Computed values

DFT (r2SCAN) run on niobium tungsten oxide Nb3WO8 (#65), biaxial ε_∥ = -2%, (010) plane finished: mean density of states in a window of roughly ±0.4 eV centred on E_F = 0.411 states/eV per atom, ΔE vs. the undeformed cell = 19.81 meV atom⁻¹, mean in-plane stress σ_∥ (positive = tensile) = -13.95 GPa
DFT (PBEsol) run on ordered AlP0.5As0.5 (#160), -3% strain applied along the [0001] axis finished: ΔE vs. the undeformed cell = 8.371 meV atom⁻¹, uniaxial stress (tension positive) = -4.052 GPa
DFT (PBEsol) run on ScBi2FeO6 (R3), +2% biaxial strain in the (0001) plane (remark: not the ground state) finished: volume per atom = 13 A^3/atom
DFT (PBE) run on Al3AsSb2 (#156), biaxial ε_∥ = -3%, (11-20) plane finished: volume per atom = 27 A^3/atom
PBE+D3(BJ) run on W3MoS8 (Imm2), +1.5% biaxial strain in the (010) plane finished: volume per atom = 18 A^3/atom
DFT (LDA) run on Ti3CN2 (P-3m1) finished: mean density of states in a window of roughly ±0.2 eV centred on E_F = 0.391 states/eV per atom
DFT (PBEsol) run on MgCd2Cu2HgO6 (Cm) finished: E_f = -0.9 eV/atom
PET-OMAD-S (machine-learned potential) run on Os2HgZn4Ga intermetallic (#166) finished: E_f = 0.4 eV/atom
DFT (PBEsol) run on magnesium zinc oxide Mg2ZnO3 (#71), biaxial ε_∥ = -0.8%, (010) plane finished: length of lattice vector a = 2.972 Å, b lattice parameter = 4.256 Å, lattice parameter c = 8.898 Å, ρ = 4.779 g/cm³, average distance from each atom to its closest neighbor = 2.091 Å, shortest Zn nearest-neighbour distance = 2.125 Å
DFT (PBEsol) run on copper indium aluminum oxide Cu2InAlO4 (#12), under uniaxial strain of +1% in the [100] direction, other dimensions fixed finished: average electron effective mass = 0.51 m0
GFN1-xTB (tight binding) run on ordered WS1.5Se0.5 (#8) finished: volume per atom = 17 A^3/atom
AM05 run on Hf5N5O2 (C2/m) finished: mean density of states in a window of roughly ±0.4 eV centred on E_F = 0.121 states/eV per atom
DFT (PBE) run on KBe2BO3Cl2 (#155) finished: volume per atom = 17 A^3/atom
DFT (PBEsol) run on sodium indium sulfide NaInS2 (#166), +3% (0001) biaxial strain, out-of-plane dimension fixed finished: average distance from each atom to its closest neighbor = 2.741 Å, shortest In nearest-neighbour distance = 2.673 Å, maximum first-shell In–neighbour separation r_max = 2.673 Å
MACE-MPA-0 (machine-learned potential) run on WCo2Al intermetallic (#225) finished: E_f = -0.2 eV/atom
DFT (PBEsol) run on titanium oxide TiO2 (#137), with the lattice vectors of ZrO2 (remark: without LO-TO splitting) finished: highest-frequency Γ mode without LO–TO splitting = 562 cm⁻¹ [experimental value: unstrained TiO2 (rutile, P42/mnm): highest zone-centre phonon = 24.78 THz (B2g mode, Raman scattering)]
DFT (PBEsol) run on ScAsSe2Te, two-dimensional (2D) nanosheet finished: average distance from each atom to its closest neighbor = 2.704 Å, thickness d from the bottommost to the topmost atom = 6.380 Å, length of lattice vector a = 3.877 Å, average As-site bond length (6 nearest neighbors) = 2.791 Å
PBE+D3(BJ) run on BiSbSTe2 (#160), biaxial ε_∥ = -2.4%, (0001) plane finished: reciprocal of the direction-averaged inverse hole effective mass = 0.208 m0, ΔE vs. the undeformed cell = 8.496 meV atom⁻¹, mean in-plane stress σ_∥ (positive = tensile) = -1.985 GPa
DFT (r2SCAN) run on aluminum hafnium zirconium carbide Al4HfZrC5 (#160), -3% (11-20) biaxial strain, out-of-plane dimension fixed finished: mean density of states in a window of roughly ±0.4 eV centred on E_F = 0.138 states/eV per atom
MACE-MPA-0 (machine-learned potential) run on SrGeN2 (#129) (remark: without LO-TO splitting) finished: highest-frequency Γ mode without LO–TO splitting = 669 cm⁻¹
DFT (PBE) run on Na2H4NiSe2O10 (#2), biaxial ε_∥ = +2%, (100) plane (remark: doubtful: the differences between the cells may be largely numerical noise or rounding) finished: reciprocal of the direction-averaged inverse hole effective mass = 7.672 m0
DFT (PBEsol) run on Ti4SiC (#74) finished: length of lattice vector a = 5.997 Å, b lattice parameter = 6.315 Å, lattice parameter c = 9.632 Å, ρ = 4.217 g/cm³, average distance from each atom to its closest neighbor = 2.179 Å
PBEsol+D3(BJ) run on Cs4SeS4 (#215) (remark: doubtful) finished: reciprocal of the direction-averaged inverse hole effective mass = 5.115 m0
MACE-MPA-0 (machine-learned potential) run on CoNi3Cu2Sn6 intermetallic (#164) (remark: without LO-TO splitting) finished: highest-frequency Γ mode without LO–TO splitting = 223 cm⁻¹